Calculated properties

Calculations on the B-H pair (interstitial B and interstitial H) in Cu [Fm-3m] (108-site supercell) with r2SCAN yield a B–H distance in the lowest-energy configuration found of 4.37 Å.
With ωB97X-D3(BJ), we obtain for gaseous BH3(NHMe2) (name: (dimethylamine)trihydridoboron) a B(center)–H(ligand) distance of 1.219 Å, a distance between the boron and nitrogen atoms of 1.639 Å, a H–B–H angle of 113 deg and an angle H-B-N of 105 deg.
With ωB97X-D3(BJ), we obtain for the gas-phase addition WOCl4 + BH3 → WH(BH2O)Cl4 (remark: a species has a lower, rearranged form) a r_B–H (broken bond, product geometry) of 4.03 Å, a Mayer bond order of the broken B-H bond in the product of 0.00, a length of the new tungsten–hydrogen bond in the reaction product of 1.68 Å, a product Mayer bond order for the newly created W–H bond of 0.90, a length of the new boron–oxygen bond in the reaction product of 1.36 Å and a product Mayer bond order for the newly created B–O bond of 1.01.
With PBE0-D3(BJ), we obtain for gaseous BH3(PMe3) a coordination bond length B-H, central atom to ligand of 1.213 Å, a coordination bond length B-P, central atom to ligand of 1.893 Å, an intrinsic atomic orbital partial charge on the central boron of -0.74 e and a Bader charge of the central B atom of 1.65 e.
Calculations on gaseous BH3(OH2) with PBE0-D3(BJ) yield a coordination bond length B-H, central atom to ligand of 1.209 Å, a coordination bond length B-O, central atom to ligand of 1.691 Å, an intrinsic atomic orbital partial charge on the central boron of -0.30 e and a Bader charge of the central B atom of 1.88 e.
With ωB97X-D3(BJ), we obtain for gaseous BH(NMe2)2 (name: bis(dimethylamino)borane) a B(center)–H(ligand) distance of 1.205 Å, a B(center)–N(ligand) distance of 1.420 Å, an angle H-B-N of 117 deg and a N–B–N angle of 127 deg.
Calculations on gaseous BH3(OMe2) with PBE0-D3(BJ) yield a coordination bond length B-H, central atom to ligand of 1.206 Å, a coordination bond length B-O, central atom to ligand of 1.630 Å, an intrinsic atomic orbital partial charge on the central boron of -0.32 e and a Bader charge of the central B atom of 1.88 e.